DFT results

| compound | space group | system | theory | lowest optical phonon at the zone centre (negative if imaginary) [cm⁻¹] |
|---|---|---|---|---|
| Hg5Se2Te3 | R3m | on the lattice of Cd5Se2Te3 | r²SCAN | 14.74 |